{"formula": "4H-SiC", "sg": "P63mc", "case": "Bi–vacancy pair moving on the Si sublattice, path: the lowest for long-range travel within one plane, charge -2", "xc": "HSE", "remark": "a rival form or path lies close; the supercell may bias an open shell's anisotropy; not checked against measurements", "strain derivative of the migration barrier for biaxial strain in the (001) plane (tensile positive) [meV/%]": 69, "lowest (signed) strain coefficient of the migration energy among orientations, under uniaxial tension along [100] [meV/%]": -58, "largest (most positive) strain coefficient of the migration energy among orientations, under uniaxial tension along [100] [meV/%]": 196}